The lithium-boron pair (Li_Al–B_Al) in w-aluminum nitride (charge -1, spin 1/2, about C1 symmetry, nucleus: N with 4 Al at 1.88 to 1.90 Å, 2.93 Å from the atom with the most spin) was studied in DD-PBE0 on HSE06 geometries, where its isotropic ¹⁴N hfcc equals 1.87 MHz, its axial part b of the ¹⁴N hyperfine interaction (A∥ = a_iso + 2b) equals 1.43 MHz, its ¹⁴N NQCC equals -0.10 MHz and its Voronoi spin population of the atom equals 0.023 electrons.

The nitrogen-magnesium pair (N_O–Mg_Hf) in HZO (HfZrO4) (Pc, #7) (polar orthorhombic phase, Hf and Zr in alternate (001) planes, charge +2, spin 1/2, on the O site with 2 Hf and 1 Zr at a mean 2.11 Å, about C1 symmetry, nucleus: N with 2 O at 1.34 to 1.36 Å, 1 Mg at 2.30 Å and 1 Hf at 2.31 Å, part of the defect and with the most spin) was studied in r²SCAN on HSE06 geometries (remark: in a test radical the isotropic part was over 25% off the all-electron value), where its isotropic ¹⁴N hfcc equals 49.2 MHz and its axial part b of the ¹⁴N hyperfine interaction (A∥ = a_iso + 2b) equals 36.5 MHz.